t-HfO2 (101) slab in vacuum (P42/nmc, 5 cation layers), indexed on a 3.6 × 3.6 × 5.2 Å cell, with 5 H2O taken up on each face per 45 Å² cell | one-shot HSE06 on r2SCAN+rVV10 orbitals and geometries (remark: not checked against measurements; it may have no barrier to the lower form; some molecules are loosely bound and turn easily; sensitive to the arrangement of H; only metastable; the k-mesh can miss a band edge) | depth of the bulk conduction band minimum below the mean vacuum level of the two faces 1.45 eV
a free-standing (111) film of 2 cation layers cut from polar orthorhombic (Pca21) ZrO2, polar axis c, with 1 × (F⁻ added on the positive face and O replaced by F on the negative face) per 46 Å² cell | HSE06 on r2SCAN+rVV10 geometries (remark: not checked against measurements; the k-mesh can miss a band edge) | bulk-referenced electron affinity (positive polarization face) 3.05 eV | electron affinity of the P− face measured from the bulk EC 2.42 eV